Computed values

GaY₃O in Cmcm, substitutional Cd impurity at the Ga site (Cd_Ga), 1-in-6 replacement by DFT-HSE06 (remark: doubtful: it includes the strain energy of another functional's geometry) => substitution energy E_sub 0.92 eV
Ga₂IrHf₅ in Fmmm, substitutional Sc impurity at the Hf site (Sc_Hf) (6-fold site), 1-in-20 replacement by DFT-PBEsol => substitution energy E_sub 0.03 eV
GaMn in R3̄m, substitutional Ti impurity at the Mn site (Ti_Mn) (site 1 of 3), 1-in-13 replacement by DFT-PBEsol => substitution energy E_sub -0.43 eV
AlZnCuBa in R3m, substitutional Ge impurity at the Al site (Ge_Al), 1-in-8 replacement by DFT-PBEsol => substitution energy E_sub -0.18 eV
Ag2HgGeSSe3 in Cm, Bi substituting for Ge, 1 in 4 by optB88-vdW (remark: doubtful: it includes the strain energy of another functional's geometry) => substitution energy E_sub 0.92 eV
Rb2NiBr4Cl2 in I4/mmm, Co substituting for Ni, 1 in 4 by r²SCAN+rVV10 => substitution energy E_sub 0.01 eV
Zn₃Pt in Pm3̄m, substitutional Co impurity at the Pt site (Co_Pt), 1-in-8 replacement by DFT-r2SCAN => substitution energy E_sub 1.76 eV
gamma-GaSe in R3m, substitutional Na impurity at the Ga site (Na_Ga) (site 1 of 2), 1-in-14 replacement by SevenNet-l3i5+D3(BJ) (machine-learned potential) => substitution energy E_sub 0.30 eV